Computed values

rev-vdW-DF2 predicts that CH3CHO* + O* → CH3CO* + OH* on W(110) has a C–H distance in the transition state, breaking bond of 1.57 angstrom, a H–O distance in the transition state, forming bond of 1.22 angstrom, a magnitude of the imaginary vibrational wavenumber at the saddle point, slab kept rigid of 1372 cm⁻¹, a total net Bader charge of the adsorbed species in the TS geometry of -1.95 e and a ZPE(TS) − ZPE(reactant state) of -0.11 eV.